DFT results

formula & system & functional & remark & result \\
\hline
isolated neutral Si–Ni atom pair & lowest electronic state found, relative to the separate atoms & scalar-relativistic CCSD(T) & not checked against measurements & E$_{int}$ at R = 0.2 Å 7483.6 eV; E$_{int}$ at R = 0.25 Å 4747.9 eV; E$_{int}$ at R = 0.3 Å 3096.4 eV; E$_{int}$ at R = 0.35 Å 2097.8 eV; E$_{int}$ at R = 0.4 Å 1462.9 eV; E$_{int}$ at R = 0.45 Å 1047.3 eV \\
isolated neutral Sb–I atom pair & lowest electronic state found, relative to the separate atoms & scalar-relativistic PBE0 & not checked against measurements & E$_{int}$ at R = 2.4 Å -1.831 eV \\